Simulation summary

Crystal; Symmetry; Theory; Result
LaVF5; C2/c; r2SCAN+U; "minimum V–F interatomic distance 2.05 Å; minimum La–F interatomic distance 2.27 Å"
Ca20Ge9Si3O44; P1; r2SCAN meta-GGA; "minimum Si–O interatomic distance 1.61 Å; minimum Ge–O interatomic distance 1.72 Å; minimum Ca–O interatomic distance 2.24 Å"